Within transition-state theory on ωB97M-V//r2SCAN+rVV10, the reaction Ru(C6H6)(chd·H)* + H2 → RuH(C6H6)* + chd·H2 on amorphous Al2O3 surface with an OH density of 7.2 nm⁻² and chemisorbed O-Ru(C6H6)(chd·H)* formed when Ru(C6H6)(chd) reacts at O-H* with H transferred to the chd ligand (surface cell area 1.11 nm², p = 10 Pa) (remark: not checked against measurements; a higher saddle may lie on the way; a lower path may exist; one patch of a glass that a learned potential made; the slab has a lower form) is found to have a log10 of the rate constant of the reaction from the adsorbed state in s⁻¹ (250 °C) of 2.8.

The reaction O-[C3H9Si]* + Si(OH)(OtBu)3 → O-Si(OtBu)3* + [C3H9Si]OH (Si(OH)(OtBu)3 = tris(tert-butoxy)(hydroxy)silane) at a full inhibitor layer of (dimethylamino)trimethylsilane (bound by SiMe3(NMe2) + H* → SiC3H9* + C2H7N; 2.8 per nm²), less one molecule per cell, on amorphous SiO2 with 4.1 OH per nm² (1.45 nm² cell) was studied in rev-vdW-DF2//r2SCAN+rVV10 (remark: not checked against measurements; one patch of a glass that a learned potential made; the slab has a lower form), where its reaction energy (from the separated reactants to the adsorbed products) equals 0.43 eV and its reaction energy (from the separated reactants to the separated products) equals 0.59 eV.

Within HSE06-D3(BJ)//r2SCAN+rVV10, the reaction O-H* + MoCl5 → O-MoCl4* + HCl at a full inhibitor layer of acetic acid (bound by AcOH + OH* → C2H3O2* + H2O; 3.4 per nm²), less one molecule per cell, on amorphous WO3 slab with a surface OH density of 4.1 per nm², modeling the native oxide on tungsten (1.46 nm² surface unit cell) (remark: not checked against measurements; a product has no bond to the surface, and might desorb; its electronic state is in doubt; may be too low, as electrons probably enter the slab's coarsely sampled conduction band; one patch of a glass that a learned potential made) is found to have a reaction energy (from the separated reactants to the separated products) of 0.41 eV.

Within transition-state theory on rev-vdW-DF2//r2SCAN+rVV10, the reaction C5H14NSi* → CH2* + C4H12NSi* at a full inhibitor layer of (dimethylamino)trimethylsilane (bound by SiMe3(NMe2) → SiC5H14N* + ½ H2; 2.2 per nm²) on bare Ru(10-10) surface (0.92 nm² surface unit cell) (remark: r2SCAN+rVV10 missed its lab check on layers' densities and losses; its electronic state is in doubt; r2SCAN+rVV10's magnetism here may be an artefact; with estimated vibrations) is found to have a Arrhenius activation energy of the forward reaction (250 °C) of 0.23 eV, a log10 of the rate constant of the forward reaction in s⁻¹ (250 °C) of 10.3 and a log10 of the forward rate per site in s⁻¹, ignoring the reverse reaction (250 °C) of 10.3.

HfI4 adsorbed on a full inhibitor layer of butylphosphonic acid (bound by BuPO3H2 → PC4H10O3* + ½ H2; 5.4 per nm²), less one molecule per cell, on bare Cu(111) surface (surface cell area 1.48 nm², p = 10 Pa) was studied in transition-state theory on r2SCAN+rVV10 (remark: not checked against measurements; the reference layer relaxed to a lower form; with estimated vibrations), where its log10 of the equilibrium fractional coverage by the intact molecule, ignoring reactions (250 °C) equals -11.1.

Within r2SCAN+rVV10, tetrakis(ethylmethylamido)hafnium adsorbed on (111)-oriented TiN terminated by a full monolayer of fluorine instead of the next plane of nitrogen (0.93 nm² surface unit cell) (remark: crowded by its periodic images) is found to have a shortest distance from the molecule's H to the surface's Ti of 3.17 Å and a net Bader charge of the adsorbed molecule of 0.07 e.

Within transition-state theory on r2SCAN+rVV10, the reaction Si-H* + MoOCl4 → Si-(MoOCl4·H)* on Si(100)-(2×1), with one NH2 and one H on each dimer, and every NH2 on the same side of the row (1.18 nm² cell, gas at 10 Pa) (remark: this method missed its lab check on sticking probabilities; an electron probably moves on adsorption; the product can fall back, so it assumes a further step that takes 1 s; with estimated vibrations) is found to have a log10 of the net rate per site in s⁻¹, ignoring competing reactions (150 °C) of -7.4, a log10 of the net rate per site in s⁻¹, ignoring competing reactions (250 °C) of -6.4, a log10 of the net rate per site in s⁻¹, ignoring competing reactions (350 °C) of -7.2 and a log10 of the net rate per site in s⁻¹, ignoring competing reactions (450 °C) of -8.2.

The reaction [C6H6N]* + HfCp2Cl2 → Cl* + [C6H6N]Hf(C5H5)2Cl* (HfCp2Cl2 = dichlorobis(cyclopentadienyl)hafnium) at a full inhibitor layer of aniline (bound by aniline → C6H6N* + ½ H2; 2.7 per nm²), less one molecule per cell, on bare W(110) (1.48 nm² cell) was studied in optB88-vdW//r2SCAN+rVV10 (remark: not checked against measurements; from a constrained structure, not a true saddle), where its transition-state energy (relative to the separated reactants) equals 0.20 eV and its activation barrier (from the adsorbed state) equals 1.34 eV.

The reaction AsH3 → AsH2* + H* on Ge(100)-2×1:H, with a single H on every dimer atom (1.28 nm² surface unit cell) was studied in optB88-vdW//r2SCAN+rVV10 (remark: not checked against measurements), where its reaction energy (from the separated reactants to the adsorbed products) equals 0.31 eV.

Within rev-vdW-DF2//r2SCAN+rVV10, the reaction O-H* + Hf(NEtMe)4 → O-Hf(NEtMe)3* + HNEtMe (Hf(NEtMe)4 = tetrakis(ethylmethylamido)hafnium) on amorphous HfO2 with 6.7 OH per nm² (1.19 nm² cell) (remark: not checked against measurements; crowded by its periodic images; one patch of a glass that a learned potential made) is found to have a reaction energy (from the separated reactants to the separated products) of -1.95 eV.

The reaction N-H* + Ru(tmm)(CO)3 → N-Ru(CO)3(tmm·H)* (Ru(tmm)(CO)3 = tricarbonyl(trimethylenemethane)ruthenium) at a full inhibitor layer of pinacolborane (bound by HBpin + H* → BC6H12O2* + H2; 1.7 per nm²) on a-Si3N4 surface bearing 4.3 NH2 groups and 4.3 NH groups per nm² (1.16 nm² surface unit cell) was studied in rev-vdW-DF2//r2SCAN+rVV10 (remark: not checked against measurements; its edge-sharing tetrahedra may be unusually reactive; one patch of a glass that a learned potential made; the slab has a lower form), where its transition-state energy (relative to the separated reactants) equals 0.94 eV, its activation barrier (from the adsorbed state) equals 1.41 eV, its shift of the transition-state energy by the inhibitor (inhibited less uninhibited surface, each at its best site) equals 0.55 eV and its reaction energy (from the separated reactants to the adsorbed products) equals 0.48 eV.

The initial uptake of tetraisopropoxohafnium with no inhibitor on bare Cu(111) compared with AlN(0001) terminated on its top Al atoms by NH2 (three sites in four) and NH3 (one site in four) (precursor partial pressure 10 Pa) was studied in transition-state theory on optB88-vdW//r2SCAN+rVV10 (no better than guessing on published processes) (remark: r2SCAN+rVV10 missed its lab check on sticking probabilities; first steps on ideal surfaces, not a film's selectivity; this approach missed its lab check on selectivity; uptake on AlN may be too low; uptake on Cu(111) may be too high), where its log10 of the uptake rate on Cu(111) over that on AlN (250 °C) equals 3.6 and its log10 of the uptake rate on Cu(111) over that on AlN (350 °C) equals 3.8.

Within r2SCAN+rVV10, H2O adsorbed on a full inhibitor layer of acetic acid (bound by AcOH → C2H3O2* + H*; 3.2 per nm²) on bare C54-phase TiSi2(001) (1.57 nm² surface unit cell) (remark: includes a rearrangement of the surface; the slab has a lower form) is found to have a shortest distance from the molecule's O to the surface's Ti of 2.25 Å, a shortest distance from the molecule's H to the surface's O of 1.92 Å and a net Bader charge of the adsorbed molecule of -0.01 e.

Within transition-state theory on HSE06-D3(BJ)//r2SCAN+rVV10, the reaction O-H* + Ru(PhEt)(Et-chd) → O-Ru(PhEt)(Et-chd·H)* (Ru(PhEt)(Et-chd) = (1-ethyl-1,4-cyclohexadiene)(ethylbenzene)ruthenium) on Mo native oxide, modeled as a-MoO3 with 4.1 OH/nm² (surface cell area 1.46 nm², p = 10 Pa) (remark: r2SCAN+rVV10 missed its lab check on sticking probabilities; a lower path may exist; an upper limit; from a constrained structure, not a true saddle; one patch of a glass that a learned potential made; with estimated vibrations) is found to have a log10 of the rate constant of the reaction from the adsorbed state in s⁻¹ (250 °C) of -9.1.

Within optB88-vdW//r2SCAN+rVV10, the reaction Ru(acac)2(CO)2 → RuC12H14O6* (in which its C bonds to the surface's O; Ru(acac)2(CO)2 = bis(acetylacetonato)dicarbonylruthenium) on hydroxylated monoclinic ZrO2 (-111) surface with a bridging OH density of 4.5 nm⁻² (1.33 nm² surface unit cell) (remark: r2SCAN+rVV10 missed its lab check on barriers; the saddle may be that of another motion) is found to have a transition-state energy (relative to the separated reactants) of 0.75 eV.

Mo(CO)6 adsorbed on bare WC(0001), ending in W (0.88 nm² cell) was studied in transition-state theory on rev-vdW-DF2//r2SCAN+rVV10 (remark: not checked against measurements), where its Arrhenius activation energy of molecular desorption (250 °C) equals 4.67 eV, its log10 of the rate constant of molecular desorption in s⁻¹ (150 °C) equals -34.6, its log10 of the rate constant of molecular desorption in s⁻¹ (250 °C) equals -24.0, its log10 of the rate constant of molecular desorption in s⁻¹ (350 °C) equals -16.8 and its log10 of the rate constant of molecular desorption in s⁻¹ (450 °C) equals -11.6.

Within transition-state theory on optB88-vdW//r2SCAN+rVV10, the reaction Si-H* + B2H6 → Si-B2H5* + H2 on Si0.5Ge0.5(100)-(2×1), with one H on each dimer atom (1.22 nm² cell, gas at 10 Pa) (remark: r2SCAN+rVV10 missed its lab check on sticking probabilities; an approximate top, which may be no true saddle; one random arrangement of the alloy; with estimated vibrations) is found to have a log10 of the rate constant of the reaction from the adsorbed state in s⁻¹ (250 °C) of -4.3.

The reaction C4H9S* → C4H8 + S* + H* at a full inhibitor layer of butanethiol (bound by BuSH → C4H9S* + ½ H2; 5.0 per nm²) on O-precovered Mo(110) (θ = 0.5 ML, threefold hollows, 2×1 structure) (1.82 nm² surface unit cell) was studied in RPBE//r2SCAN+rVV10 (remark: r2SCAN+rVV10 missed its lab check on layers' densities and losses), where its activation barrier equals 1.59 eV, its reaction energy (to the adsorbed products) equals 0.50 eV, its reaction energy (to the separated products) equals -0.26 eV and its desorption energy of the gaseous product equals -0.77 eV.

The reaction [C4H9S]* + MoO2Cl2 → Cl* + [C4H9S]MoO2Cl at a full inhibitor layer of butanethiol (bound by BuSH → C4H9S* + H*; 4.4 per nm²), less one molecule per cell, on clean NiSi(010) facet (space group No. 62 in the Pnma setting, shortest lattice vector b) (1.13 nm² surface unit cell) was studied in optB88-vdW//r2SCAN+rVV10 (remark: not checked against measurements; other bonds change too; the reference layer relaxed to a lower form; the slab has a lower form), where its reaction energy (from the separated reactants to the adsorbed products) equals -0.55 eV and its reaction energy (from the separated reactants to the separated products) equals 0.38 eV.

The reaction Ru(acac)2(CO)2 → RuC12H14O6* (in which the surface's O-H bond parts; Ru(acac)2(CO)2 = bis(acetylacetonato)dicarbonylruthenium) on wurtzite CoO(0001) with 5.7 bridging OH per nm² (a model of cobalt's native oxide) (1.40 nm² cell, gas at 10 Pa) was studied in transition-state theory on rev-vdW-DF2//r2SCAN+rVV10 (remark: this method missed its lab check on sticking probabilities; a lower, reacted state exists; this method nearly closes the oxide's gap), where its Arrhenius activation energy of the reaction from the adsorbed state (250 °C) equals 0.83 eV, its log10 of the rate constant of the reaction from the adsorbed state in s⁻¹ (250 °C) equals 3.9, its log10 of the reverse rate constant in s⁻¹ (250 °C) equals 1.5 and its log10 of the forward rate per site in s⁻¹, ignoring the reverse reaction (250 °C) equals -4.4.

Within r2SCAN+rVV10, the reaction Ru(EtCp)(NC4H4) → Ru(EtCp)* + NC4H4* (Ru(EtCp)(NC4H4) = (ethylcyclopentadienyl)(pyrrolyl)ruthenium) on bare c-TaN(100) (distorted) (1.54 nm² surface unit cell) (remark: a structure isn't fully relaxed; the ideal slab's distortion is peculiar to this cell) is found to have a Bader charge of the reacting Ta atom at the transition state of 2.06 e and a Bader charge of the reacting Ru atom at the transition state of 0.23 e.

Within transition-state theory on optB88-vdW//r2SCAN+rVV10 (no better than guessing on published processes), the initial uptake of bis(ethylcyclopentadienyl)ruthenium with no inhibitor on bare Ru(0001) versus hydroxylated hexagonal La2O3(0001), with 10.0 OH per nm² (precursor at 10 Pa) (remark: r2SCAN+rVV10 missed its lab check on sticking probabilities; first steps on ideal surfaces, not a film's selectivity; the slab has a lower form; this approach missed its lab check on selectivity; uptake on Ru(0001) may be too high) is found to have a log10 of the uptake rate on Ru(0001) over that on La2O3 (150 °C) of 18.2, a log10 of the uptake rate on Ru(0001) over that on La2O3 (250 °C) of 15.7 and a log10 of the uptake rate on Ru(0001) over that on La2O3 (350 °C) of 14.1.

Within transition-state theory on rev-vdW-DF2//r2SCAN+rVV10, the reaction MoO2Cl2 → MoO2Cl* + Cl* at a full inhibitor layer of butanethiol (bound by BuSH → C4H9S* + ½ H2; 6.5 per nm²) on NiAl(110) (clean surface) (surface cell area 0.92 nm², p = 10 Pa) (remark: not checked against measurements; a product has no bond to the surface, and might desorb; an inhibitor lifts off the surface, over an unknown barrier; from a constrained structure, not a true saddle; includes a rearrangement of the surface; the inhibitors move aside, over an unknown barrier; the product can fall back, so it assumes a further step that takes 1 s; the top may be a constrained point on the way into the layer; with estimated vibrations) is found to have a log10 of the net rate per site in s⁻¹, ignoring competing reactions (250 °C) of -8.9, a log10 of the net rate per site in s⁻¹, ignoring competing reactions (400 °C) of -8.7 and a log10 of the net rate per site in s⁻¹, ignoring competing reactions (550 °C) of -9.6.

Within transition-state theory on r2SCAN+rVV10, the reaction MoOF3* + H2 → MoHF3(OH)* on Cu2O(100) surface with 5.6 bridging OH per nm² (a model of copper's native oxide), on which O-H* + MoOF4 has given O-MoOF3* + HF, carrying that product (surface cell area 1.43 nm², p = 10 Pa) (remark: not checked against measurements; the precursor's own reaction is doubtful; with estimated vibrations) is found to have a log10 of the prefactor of the reaction from the adsorbed state in s⁻¹ (250 °C) of 10.1 and a log10 of the rate constant of the reaction from the adsorbed state in s⁻¹ (250 °C) of -4.3.

Within r2SCAN+rVV10, tricarbonyl(trimethylenemethane)ruthenium adsorbed on a full inhibitor layer of butanal (bound by butanal → C4H7O* + ½ H2; 6.1 per nm²), less one molecule per cell, on bare Co(0001) surface (1.47 nm² surface unit cell) (remark: not checked against measurements; the reference layer relaxed to a lower form) is found to have a molecular adsorption energy (negative if bound) of -0.38 eV.

Within transition-state theory on r2SCAN+rVV10, bis(ethylbenzene)molybdenum adsorbed on OH/4H-SiC(0001) (one OH on every first-layer Si) (surface cell area 0.98 nm², p = 10 Pa) (remark: not checked against measurements; an electron probably moves on adsorption; on the hexagonally stacked one of this polytype's two terraces) is found to have a log10 of the equilibrium fractional coverage by the intact molecule, ignoring reactions (250 °C) of -6.3.